When ZnBe₄Se₅ (R3m) (temperature: 300, grain: 20) is calculated with Boltzmann equation in r2SCAN, the BTE-calculated mean phonon thermal conductivity κph at room temperature using the r²SCAN functional is 25.30 W/m-K, the minimum over directions of the lattice thermal conductivity κl at room temperature from r2SCAN Boltzmann transport is 12.89 W/m-K, the highest-to-lowest directional ratio of lattice thermal conductivity κl at room temperature obtained by solving the BTE with r2SCAN force constants is 2.45, the mean ratio of phonon line width to phonon frequency at room temperature (DFT-BTE, r2SCAN) is 0.49 %, the off-diagonal fraction κOD/κL at room temperature (BTE, r2SCAN) is 1.32 % and the mean phonon thermal conductivity κph at room temperature and 20 nm grain size calculated with the r2SCAN functional is 6 W/m-K.